We ran DD-RSH-CAM on Co_La in A-type lanthanum(III) oxide (remark: this charge state isn't settled) and found that its nearest-neighbour Co–O distance, charge state +4 is 1.77 Å and its off-centre displacement of the Co atom at charge +4 is 0.74 Å.